First-principles data

tetragonal InCrSeF2 in P4/mmm, #123 by DFT-r2SCAN -> spectral extent of optical hyperbolicity 0.38 eV, absorptive part ε2 of the interband dielectric function averaged from 800 to 2500 nm 2.5